With r2SCAN, we obtain for AuAlS2 in C2/c a NN Au–S separation of 2.33 Å and a NN Al–S separation of 2.37 Å.